DFT results

Formula, Space group, System, Functional, D(E) averaged from about 0.4 eV below to about 0.4 eV above E_F [states/eV per atom], E_strain [meV per atom], Average in-plane stress (σ_xx + σ_yy)/2 (tensile > 0) [GPa]
HfTi2Cu4Si4, No. 44, biaxially strained by -1% in the (010) plane, DFT-PBEsol, 0.512, 2.998, -2.989